a free-standing (11-20) film of 9 cation layers cut from hexagonal (P-3m1) La2O3, indexed on a 3.9 × 3.9 × 6.1 Å cell, bare
functional: r2SCAN+rVV10
remark: not checked against measurements
average bond length d_avg of surface O coordinated to 3 metal atoms: 2.37 Å
Bader partial charge averaged over surface oxygen atoms bridging 3 cations: -1.37 e
average bond length d_avg of surface O coordinated to 4 metal atoms: 2.50 Å
Bader partial charge averaged over surface oxygen atoms bridging 4 cations: -1.40 e